Simulation summary

[r²SCAN+U] Cr3 Mn1 Na3 O8 (R-3m): zz component of the Na electric-field-gradient tensor in its principal axis system = -1.35 ×10²¹ V/m², sodium electric field gradient (EFG) asymmetry parameter = 0.29, Na quadrupolar coupling constant CQ (absolute value) = 3.39 MHz, highest nuclear quadrupole resonance frequency of sodium = 1.72 MHz, zz component of the Mn electric-field-gradient tensor in its principal axis system = 1.34 ×10²¹ V/m², manganese electric field gradient (EFG) asymmetry parameter = 0.15
[r²SCAN+rVV10] H1 O4 S1 Tl1 (P21/c): zz component of the Tl electric-field-gradient tensor in its principal axis system = -2.89 ×10²¹ V/m², thallium electric field gradient (EFG) asymmetry parameter = 0.17, zz component of the H electric-field-gradient tensor in its principal axis system = 2.26 ×10²¹ V/m², hydrogen electric field gradient (EFG) asymmetry parameter = 0.20, H quadrupolar coupling constant CQ (absolute value) = 0.156 MHz, highest nuclear quadrupole resonance frequency of hydrogen = 0.125 MHz